Simulation summary

formula	space group	case	functional	remark	result
ε-Ti2N	P42/mnm	-	r2SCAN+rVV10//rev-vdW-DF2	not checked against measurements	formation free energy at 200 °C including harmonic vibrational contributions, with solid Ti and N2 gas at 1 bar as reference states -1.346 eV atom⁻¹; formation free energy at 300 °C including harmonic vibrational contributions, with solid Ti and N2 gas at 1 bar as reference states -1.310 eV atom⁻¹; formation free energy at 400 °C including harmonic vibrational contributions, with solid Ti and N2 gas at 1 bar as reference states -1.274 eV atom⁻¹
a-MgSiO3	-	one H2 molecule, at rest in the lowest-energy site of one cell, centered 2.13 Å from the nearest atom of the pristine glass, shortest contact H–Mg 2.09 Å	r2SCAN+rVV10	a learned potential made the glass	ω_harm of the guest (highest mode, fixed host) 4180 1/cm; ω_harm of the guest (2nd highest mode, fixed host) 860 1/cm; 3rd highest harmonic frequency from the guest-only partial Hessian 680 1/cm; rigid-host harmonic frequency ω of guest mode 4 (in descending order of frequency) 530 1/cm; rigid-host harmonic frequency ω of guest mode 5 (in descending order of frequency) 390 1/cm; rigid-host harmonic frequency ω of guest mode 6 (in descending order of frequency) 240 1/cm
2H-aluminium nitride	-	point defect Br_N, Δμ_i = 0 for all elements, relative to the elemental phases	rev-vdW-DF2 with HSE06 band edges	not converged with the cell's size; not checked against measurements	formation energy ΔE_f with the Fermi level at the center of the bandgap 5.44 eV; thermodynamically stable charge state at E_F = E_VBM + E_g/2 2 e
wurtzite gallium(III) nitride	No. 186	(H_i–Mn_Ga) defect complex, charge 0, C3v symmetry, local vibrational mode: the highest of 3, mainly a stretch of N-H	PBEsol at r2SCAN's lattice	-	harmonic vibrational wavenumber 3220 1/cm
HfZrO4	Pc	Rh on Hf's site, an ordered alloy, in its lowest form at each charge	r²SCAN	not checked against measurements	relaxation volume in charge state 0 -0.3 Å^3
bare C54-TiSi2(001)	-	C atom (bonded to 3 H and C, and to Ti of the surface) of intact adsorbed AlEt3, coverage 0.64 per nm²	r2SCAN ΔSCF on r2SCAN+rVV10 geometries	its lab check passed, but had no case like this; the thin slab distorts; the surface is metastable, as it has a lower form	C 1s core-level binding energy (CLBE, Fermi-level reference, aligned to one measured peak) 284.94 eV
free pair of neutral scandium and platinum atoms	-	lowest electronic state found, relative to the separated-atom limit	scalar-relativistic Hartree-Fock	not checked against measurements	interatomic potential at 0.7 Å 691.4 eV; interatomic potential at 0.8 Å 401.2 eV; interatomic potential at 0.9 Å 239.6 eV
gas-phase dissociative electron attachment e⁻ + Ru(NMe2) → Ru⁻ + NMe2	-	-	B2GP-PLYP-D3(BJ)//ωB97X-D3(BJ)	not checked against measurements; an atom's spin-orbit lowering may be too small	thermochemical reaction threshold ΔE(0 K) 1.44 eV
BPSG with an atomic ratio B:P:Si = 3:2:14 (modeled as Si28B6P4O75)	-	one He atom, at one cell's bottleneck, in a ring of 5 Si, 1 B, 1 P and 7 O atoms, centred 2.23 Å from the nearest atom of the undisturbed glass, closest contact He to B 2.41 Å	r2SCAN+rVV10	not checked against measurements; the glass is a bond-switching model	permeation activation energy E_P (maximum along the most favorable pathway through the glass, measured from the free gas) 0.14 eV; diffusion barrier (highest point on the lowest-barrier path through the glass, relative to the lowest-energy site) 0.19 eV; ZPE-corrected minus uncorrected permeation barrier 0.04 eV
germanium dangling bond with two Si back-bonds and one Ge back-bond near the SiO2/Si0.5Ge0.5(001) interface, Si0.5Ge0.5 relaxed	-	z = 0.5 Å into Si0.5Ge0.5, with z = 0 at interface 2	TASK	one site in one model; one charge is only metastable; the same calculation in HSE06 failed its lab check on Si and SiC	+1/0 CTL relative to the Si0.5Ge0.5 VBM -0.88 eV; 0/-1 CTL relative to the Si0.5Ge0.5 VBM -0.04 eV
gaseous AsHF2	-	name: difluoroarsine	binary-encounter-Bethe (BEB) theory on Hartree-Fock orbitals with an ωB97M-V threshold	not checked against measurements	electron-impact TICS at 100 eV 5.24 Å²; electron-impact TICS at 200 eV 4.55 Å²; electron-impact TICS at 500 eV 2.89 Å²; electron-impact TICS at 1000 eV 1.81 Å²
wurtzite BeO	P63mc	F on O's site next to a vacancy of O, charge +1, atom: O with 4 Be at 1.59 to 1.67 Å, 2.7 Å from the defect	PBEsol ΔSCF on r2SCAN geometries	such values missed their lab check	O 1s core-level shift relative to the perfect crystal 0.67 eV
elementary step Al(CH3CH(CH2)CH3)Cl* → CH3CH(CH2)CH3* + AlCl* over CoAl(110) (Al/Co-terminated)	-	-	r2SCAN+rVV10//rev-vdW-DF2	this method puts whole depositions too far uphill; the slab's lower magnetic state isn't used	reaction energy with each species adsorbed separately -0.28 eV
RuCp2 adsorbed on bare Ru(0001)	-	associative (non-dissociative) adsorption at 0.99 nm⁻²	r2SCAN+rVV10	partly dissociated, with a bond stretched by over 18%; at best metastable, as a reacted form is lower in r2SCAN+rVV10	net Bader charge of the adsorbate -0.57 e; work function change upon adsorption -1.75 eV
H2* → 2 H* on O-precovered Mo(110) (10.7 O/nm²)	-	cell cross-section 1.12 nm^2	r2SCAN+rVV10//rev-vdW-DF2	not checked against measurements; the layer rearranges into a lower form than its reference; the layer has a lower arrangement that the search missed	reaction energy with each species adsorbed separately -0.77 eV
gas-phase dissociation Cu(NHMe) → Cu + NHMe	-	-	PBE0-D3(BJ)//ωB97X-D3(BJ)	not checked against measurements	dissociation energy at 0 K 1.98 eV
amorphous multicomponent oxide with In, Ga and Zn cations in a mole ratio of 5:1:3	-	O atom (bonded to 3 In and 1 Zn; 2.75 Å from the defect) at an O vacancy holding two H (charge 0; as two H on metals; the missing O was bonded to 3 In and 1 Zn; nearest metals In at 2.0 Å, In at 2.5 Å, Zn at 2.5 Å, In at 2.7 Å and In at 2.8 Å)	r²SCAN	such values missed their lab check; a learned potential made the glass; includes a lasting rearrangement of the glass	¹⁷O QCC (C_Q) 3.04 MHz; quadrupole asymmetry parameter η 0.17
gaseous triethylamine (NEt3)	-	C atom (bonded to 3 H and C; one of 3 alike), isolated molecule	r2SCAN+rVV10	-	d(C–H) 1.09 angstrom; d(C–C) 1.52 angstrom
amorphous Si3N4 with 4.3 NH2 and 4.3 NH per nm²	-	etch step (*N)3SiF + HF(g) + H2O(g) → (*N)2SiF2 + *NH + H2O(g) (HF breaking the Si-N back bond, with H2O as the proton's relay), one Si at the site coordinated before the step to F at 1.59 Å and N at 1.73, 1.76 and 1.78 Å, 1.16 nm² simulation cell	ωB97M-V//r2SCAN+rVV10	not checked against measurements; its edge-sharing tetrahedra may be unusually reactive; one patch of a glass that a learned potential made; one site of one small amorphous model; the surface is metastable, as it has a lower form	ΔE_r from isolated reactants to desorbed products -0.45 eV
a single Ir adatom on Cu(110) under 1.5% of biaxial compression	-	-	PBEsol	not checked against measurements; the adatom is metastable, as it's lower once it enters or rearranges the surface	second-lowest directional hopping barrier for surface diffusion 2.680 eV; activation barrier for atomic exchange between the adatom and the surface layer 0.207 eV
thermal ALD of NiSi2 on Si-terminated NiSi2(111) from NiCp2, then SiH4, then H2	-	doses: 10 Pa for 2 s then 100 Pa for 10 s then 100 Pa for 10 s, with 5 s purges	a mean-field microkinetic model on rev-vdW-DF2 (worse than guessing on published processes)	this model missed its lab check; growth from the precursor alone may be false; the model has no sink for the precursor's carbon, so any that stays limits growth; no sign that the precursor is stable; rests on which adsorbates are assumed to crowd each other; the precursor may go on decomposing, so the real window may end far lower; the film may be impure; a dose's limit may be the assumed depth at some temperatures	upper bound of the ALD temperature window, 50–400 °C scan 400 °C
CHCHCC(C)O* + O* → CCHCC(C)O* + OH* on Ir(211)	-	-	rev-vdW-DF2	this method missed its lab check	barrier height from the separately adsorbed reactants 1.95 eV
interstitial B at the coincidence interface of tetragonal MoSi2(110) with Si-terminated 3C-SiC(111)	-	one solute atom per 0.71 nm², matched at 4:9 surface cells, rotated by 0.1°, SiC strained by -2% and -2.3%	RPBE	the same calculation in r2SCAN missed its lab check; an idealized interface, with no sites tried inside the SiC; a lower, rearranged form isn't counted	Rice-Wang change in work of separation per solute atom, solute on the MoSi2 fracture surface (negative if embrittling) 0.11 eV
Si(100)-(2×1):Cl with one Cl per dimer Si atom	-	one impact of a neutral 35 eV Ar atom, incident along the normal, aimed at a point 0.1 Å from the highest atom, which is Cl, on a line that passes 0.10 Å from Cl 1.9 Å above the top and 0.67 Å from Si at the top, slab at 0 K, depths below the host's highest atom, negative above it	r2SCAN molecular dynamics	one trajectory, not a mean	E_k(projectile) at t = 66 fs 0.50 eV; E_k(projectile) at t = 105.4 fs 0.49 eV; E_k(projectile) at t = 147.4 fs 0.49 eV; E_k(projectile) at t = 189.4 fs 0.49 eV; E_k(projectile) at t = 228.4 fs 0.49 eV
rutile TiO2	-	(101) film clamped to the lattice of SnO2, space group Pc, the ideal rutile cell's axes, single domain at 0 K and fixed strain	r2SCAN+rVV10 with PBEsol's Born charges and ε∞	this method missed its lab check; the cell is polar, so this may be a frozen ferroelectric's response; undoped rutile TiO2 comes out much too soft	lowest eigenvalue of ε(0) 45.7; intermediate principal static dielectric constant 54.8; highest principal value of the static permittivity tensor 183
α-Al2O3	R-3c	C on Al's site next to interstitial H, charge -1, spin 1/2, about C1 symmetry, nucleus: C with 1 H at 1.05 Å and 2 O at 1.40 to 1.42 Å, part of the defect and with the most spin	PBEsol on HSE06 geometries	this charge is never the stable one	¹³C Fermi contact term a 395 MHz; dipolar ¹³C hyperfine coupling constant T (A∥ = a_iso + 2T) 72.1 MHz; net spin within the atom's Voronoi cell 0.656 electrons
Al(NMe2)3 adsorbed on amorphous HfO2 with 6.7 OH per nm²	-	coverage 0.84 per nm², reacted: AlC6H19N3 (with H from the surface, on Hf and O)	r2SCAN+rVV10	not checked against measurements; one small patch, and a learned potential made the glass; counts from the monomer, though the vapour can be largely dimers; other products may be lower	E_ads for reactive adsorption from the gas phase (negative if exothermic) -2.99 eV
Cu2O(100) with 5.6 bridging OH/nm² (model of native copper oxide)	-	reaction O-H* + Ru(acac)2(CO)2 → O-Ru(acac)(CO)2* + Hacac (Ru(acac)2(CO)2 = bis(acetylacetonato)dicarbonylruthenium), 1.43 nm² supercell, gas pressure 10 Pa	transition-state theory on HSE06-D3(BJ)//r2SCAN+rVV10	r2SCAN+rVV10 missed its lab check on sticking probabilities; a higher saddle may lie on the way; an unconfirmed saddle; from a constrained structure, not a true saddle	Arrhenius activation energy E_a with the adsorbed state as initial state, T = 250 °C 1.06 eV; decadic logarithm of the rate coefficient in s⁻¹ for reaction out of the adsorbed state at 250 °C 1.3; log10(k_−1/s⁻¹) for the reverse step at 250 °C 6.1; log10 of the reactive sticking coefficient at 250 °C -7.5
hexagonal Ta2AlC	No. 194	Co diffusing interstitially	HSE06 on r2SCAN geometries	not checked against measurements; a hybrid on so coarse a k-mesh is unreliable in a metal	E_m in the (001) plane 0.38 eV
4H-SiC	P63mc	N migration by the vacancy mechanism, path: the lowest for long-range travel within one plane, on C's site, paired with a vacancy of C, charge +2	HSE06	a rival form or path lies close; the pair may not be bound; not checked against measurements	migration volume ΔV_m = ∂E_m/∂P 3.8 Å^3
gaseous MgBr⁺	-	singlet, cation of: magnesium monobromide	ωB97X-D3(BJ)	-	zero-point energy 0.029 eV; harmonic vibrational wavenumber 468 1/cm
hydroxylated m-ZrO2(-111) surface (4.5 bridging OH/nm²)	-	reaction Ru(tmm)(CO)3 → Ru(tmm)(CO)2* + CO (Ru(tmm)(CO)3 = tricarbonyl(trimethylenemethane)ruthenium) at a full inhibitor layer of butanethiol (bound by BuSH + OH* → C4H9S* + H2O; 3.0 per nm²), 1.33 nm² supercell, gas pressure 10 Pa	transition-state theory on optB88-vdW//r2SCAN+rVV10	not checked against measurements; an unconfirmed saddle; with estimated vibrations	decadic logarithm of the rate coefficient in s⁻¹ for reaction out of the adsorbed state at 250 °C -4.6